First-principles data

- NiCoSi2 (001) in P2_1, monoclinic, 13.3 Å thin film: DFT (PBE) work function φ 4.75 eV
- Hf2TiS6, sheet: HSE06 hybrid DFT calculated band-gap energy 1.27 eV
- FeCo (110) in Pm-3m, cubic, 7.9 Å thin film: DFT (PBEsol) average DOS within approximately ±0.2 eV of the Fermi level 0.694 states/eV per atom, DOS spin polarization near E_F -57.34 %, largest local spin magnetic moment μ_spin 2.827 μ_B
- Ga3InSbP3 in R3m, rhombohedral: GFN1-xTB (tight binding) V/N 24.4 Å3/atom
- Rh2LiSi2 in P4/mbm, tetragonal, Sb-on-Si substitution (Sb(Si)), on 1 of 12 sublattice sites: r2SCAN+SOC (remark: doubtful: it includes the strain energy of another functional's geometry) ΔE_sub 2.01 eV
- GeSb2Te4 in R3m, sheet, 1 layer: rVV10 heat of formation -0.05 eV/atom
- AsP in C2, monoclinic, sheet, number of layers: 2: PBE+D3(BJ) electron affinity (EA) 4.12 eV
- ordered W0.5Mo0.5N in Pmc2_1, orthorhombic: PET-OMat-S (machine-learned potential) heat of formation -0.39 eV/atom
- HgTe, (110) film, about 14 Å thick: GLLB-SC calculated band-gap energy 0.60 eV
- titanium, (111) film, ~14 Å thick: DFT-LDA work function φ 4.65 eV
- SiGe2N4 in I-42d: BLYP V/N 11.5 Å3/atom
- GaCuBaP2 (100) in I-4m2, tetragonal, 7.9 Å thin film: vdW-DF-cx ionization potential (IP) 3.76 eV
- NiPdGe2 in Pmn2_1, orthorhombic: AM05 (remark: doubtful: it includes the strain energy of another functional's geometry) heat of formation -0.41 eV/atom
- Ta2Nb2CN3 in P3m1: PET-OMat-S (machine-learned potential) elastic stiffness coefficient c44 175.7 GPa, Poisson's ratio (Hill) 0.240, longitudinal wave velocity of the polycrystalline aggregate 7.188 km/s, v_t (polycrystal) 4.204 km/s, elastic Debye temperature θ_D 620.8 K
- SnZrSr2O6 in I4/m, tetragonal, La-on-Sr substitution (La(Sr)), on 1 of 6 sublattice sites: DFT (PBE) lattice parameter a 5.815 Å, c lattice constant 8.402 Å, average nearest-neighbor distance at the 8-coordinate dopant site 2.697 Å, relative change in mean atomic volume 1.622 %
- Al2BiLaO6 in R3, rhombohedral: DFT (PBEsol) V/N 10.8 Å3/atom
- α-aluminium oxide (10-11) in R-3c, rhombohedral, 4.0 Å thin film: r2SCAN+D3(BJ) calculated band-gap energy 4.18 eV; vs experiment: bulk Al2O3 (α, R-3c): band gap = 8.8 eV (direct)
- SiC3 in Cm, monoclinic: DFT-LDA (remark: doubtful: it includes the strain energy of another functional's geometry) mixing energy relative to Si and C in the C2/m structure 510.8 meV atom⁻¹
- Sn4Cu (110) in Ccce, orthorhombic, 11.1 Å thin film: DFT-LDA average DOS within approximately ±0.2 eV of the Fermi level 0.463 states/eV per atom
- Co5Pd in Cm, neutral Co vacancy (site 4 of 5), 36-atom cell, Pd-rich: DFT (PBEsol) formation energy 2.19 eV
- B2 LiMg in Pm-3m: r2SCAN+D3(BJ) V/N 19.6 Å3/atom
- ordered Hf0.5Zr0.5H2 (010) in C2/m, monoclinic, 7.0 Å thin film: PET-OMat-S (machine-learned potential) surface energy γ 1.51 J m⁻²
- TaNSe (001) in P2_1/c, monoclinic, 11.2 Å thin film: DFT (PBEsol) surface energy γ 1.35 J m⁻²
- NbTaLi8K2O10 in P1, triclinic: mBJ (remark: doubtful) average electron effective mass 5.49 m0